Simulation summary

[HSE06 on r²SCAN geometries] silicon carbide [F4̄3m], germanium replacing silicon at the carbon core of the Lomer edge dislocation, Burgers vector 1/2⟨110⟩, line along ⟨110⟩, glide plane (001), core structure: 5/7 ring, one defect per 12.3 Å of line (remark: not checked against measurements; the crystal between the cell's cores is strongly sheared): most stable charge state at the dislocation core with the Fermi level at mid-gap = 0.00 e, ground-state charge of the defect in bulk material away from the dislocation, EF at the middle of the band gap = 0.00 e
[DFT (r2SCAN)] an extra Pt atom in organosilicate glass (SiCOH) with CH2 as a quarter of its bridges, Fermi level at mid-gap (remark: not checked against measurements; the glass is a bond-switching model): charge state with the lowest formation energy = 0.00 e
[r²SCAN+rVV10 on r²SCAN geometries] added Ag atom in a-ZrSiO₄, Fermi level at mid-gap (remark: not checked against measurements; a learned potential made the glass): charge state with the lowest formation energy = 1 e
[HSE06 on r²SCAN geometries] germanium [Fd3̄m], substitutional Se on the Ge site at the Lomer dislocation core, Burgers vector 1/2⟨110⟩, line along ⟨110⟩, glide plane (001), core structure: 5/7 ring, one defect per 16.1 Å of line (remark: not checked against measurements; an electronic state is unsure; the crystal between the cell's cores is strongly sheared): equilibrium charge state q at the dislocation core for EF = E_VBM + 12% of Eg = 2 e, thermodynamically stable defect charge state in bulk, EF at 12% of the band gap above the VBM = 2 e, Fermi level above the bulk VBM at which the defect in the bulk changes between charge states +2 and +1 = 0.35 eV, Fermi level above the bulk VBM at which the defect in the bulk changes between charge states +1 and 0 = 0.64 eV
[HSE06 on r²SCAN geometries] Si [Fd-3m], Ru on Si's site at the Lomer edge dislocation, Burgers vector 1/2⟨110⟩, line along ⟨110⟩, glide plane (001), core structure: 5/7 ring, one defect per 15.4 Å of line (remark: not checked against measurements; the crystal between the cell's cores is strongly sheared): most stable charge state at the dislocation core with the Fermi level at mid-gap = 0.00 e, ground-state charge of the defect in bulk material away from the dislocation, EF at the middle of the band gap = 0.00 e, core-site defect level (0/-1) above bulk Ev = 0.68 eV, core-site defect level (-1/-2) above bulk Ev = 0.89 eV
[r²SCAN+rVV10 on r²SCAN geometries] added Co atom in a-Sc₂O₃, Fermi level at mid-gap (remark: not checked against measurements; a learned potential made the glass): charge state with the lowest formation energy = 2 e
[HSE06 on r²SCAN geometries] C [Fd-3m], B on C's site at the perfect 60° dislocation, Burgers vector 1/2⟨110⟩, line along ⟨110⟩, glide plane (111), core structure: glide set, with a 5/7 ring and its core atoms paired along the line, one defect per 10.1 Å of line (remark: not checked against measurements): most stable charge state at the dislocation core with the Fermi level at mid-gap = -1 e, ground-state charge of the defect in bulk material away from the dislocation, EF at the middle of the band gap = -1 e
[PBEsol on r²SCAN geometries] an extra Na atom in amorphous Sc2O3, Fermi level at mid-gap (remark: not checked against measurements; a learned potential made the glass): charge state with the lowest formation energy = 1 e
[DFT (r2SCAN)] interstitial Y atom in a-SiO₂ with an OH:Si ratio of 1:6, Fermi level at mid-gap (remark: not checked against measurements; the glass is a bond-switching model): charge state with the lowest formation energy = 1 e
[HSE06 on r²SCAN geometries] added Co atom in a-La₂Hf₂O₇, Fermi level at mid-gap (remark: not checked against measurements; a learned potential made the glass): charge state with the lowest formation energy = 2 e
[DD-PBE0 on r²SCAN geometries] added Mo atom in a-ZrSiO₄, Fermi level at mid-gap (remark: not checked against measurements; a learned potential made the glass; a higher charge may be more stable): charge state with the lowest formation energy = 3 e
[HSE06 on r²SCAN geometries] cadmium telluride [F4̄3m], V_Cd at the Te core of the 30° Shockley partial dislocation, Burgers vector 1/6⟨112⟩, line along ⟨110⟩, glide plane (111), lowest core structure found, one defect per 18.5 Å of line (remark: not checked against measurements): equilibrium charge state q at the dislocation core for EF = E_VBM + 57% of Eg = 0.00 e, thermodynamically stable defect charge state in bulk, EF at 57% of the band gap above the VBM = -2 e, Fermi level above the bulk VBM at which the defect in the bulk changes between charge states 0 and -2 = 0.54 eV
[HSE06 on r²SCAN geometries] gallium antimonide [F4̄3m], substitutional P on the Sb site at the Sb-core 30° Shockley partial, Burgers vector 1/6⟨112⟩, line along ⟨110⟩, glide plane (111), core structure: glide set, with its core atoms paired along the line, one defect per 17.3 Å of line (remark: not checked against measurements; an electronic state is unsure): most stable charge state at the dislocation core with the Fermi level at mid-gap = 0.00 e, ground-state charge of the defect in bulk material away from the dislocation, EF at the middle of the band gap = 0.00 e
[HSE06 on r²SCAN geometries] gallium(III) arsenide [F4̄3m], O_i at the As-terminated core of the 30° Shockley partial, Burgers vector 1/6⟨112⟩, line along ⟨110⟩, glide plane (111), core structure: glide set, with its core atoms paired along the line, one defect per 16.0 Å of line (remark: not checked against measurements): most stable charge state at the dislocation core with the Fermi level at mid-gap = 0.00 e, ground-state charge of the defect in bulk material away from the dislocation, EF at the middle of the band gap = 0.00 e, core-site defect level (0/-2) above bulk Ev = 0.78 eV, Fermi level above the bulk VBM at which the defect in the bulk changes between charge states 0 and -2 = 1.26 eV
[PBEsol on r²SCAN geometries] an extra Mg atom in amorphous SnO2, Fermi level at mid-gap (remark: not checked against measurements; a learned potential made the glass): charge state with the lowest formation energy = 2 e
[DFT (r2SCAN)] added Ni atom in a-ZrO₂, Fermi level at mid-gap (remark: not checked against measurements; a learned potential made the glass): charge state with the lowest formation energy = 2 e
[DFT (r2SCAN)] added Co atom in a-SnO₂, Fermi level at mid-gap (remark: not checked against measurements; a learned potential made the glass): charge state with the lowest formation energy = 2 e
[HSE06 on r²SCAN geometries] an extra Mo atom in amorphous Hf2Si2O5N2, Fermi level at mid-gap (remark: not checked against measurements; a learned potential made the glass): charge state with the lowest formation energy = 2 e
[DFT (r2SCAN)] added Mo atom in a-GeSe, Fermi level at mid-gap (remark: not checked against measurements; a learned potential made the glass; no lower charge was tried): charge state with the lowest formation energy = 0.00 e
[HSE06 on r²SCAN geometries] gallium(III) phosphide [F4̄3m], substitutional As on the Ga site at the Ga-core 30° Shockley partial, Burgers vector 1/6⟨112⟩, line along ⟨110⟩, glide plane (111), core structure: glide set, with its core atoms paired along the line, one defect per 15.4 Å of line (remark: not checked against measurements): most stable charge state at the dislocation core with the Fermi level at mid-gap = 2 e, ground-state charge of the defect in bulk material away from the dislocation, EF at the middle of the band gap = 1 e, Fermi level above the bulk VBM at which the defect in the bulk changes between charge states +2 and +1 = 0.80 eV, Fermi level above the bulk VBM at which the defect in the bulk changes between charge states +1 and 0 = 1.19 eV, Fermi level above the bulk VBM at which the defect in the bulk changes between charge states 0 and -1 = 2.19 eV
[HSE06 on r²SCAN geometries] added Ni atom in a-Hf₂Si₂O₅N₂, Fermi level at mid-gap (remark: not checked against measurements; a learned potential made the glass): charge state with the lowest formation energy = 1 e
[PBEsol on r²SCAN geometries] added Zn atom in a-Zr₂Al₂O₇, Fermi level at mid-gap (remark: not checked against measurements; a learned potential made the glass): charge state with the lowest formation energy = 2 e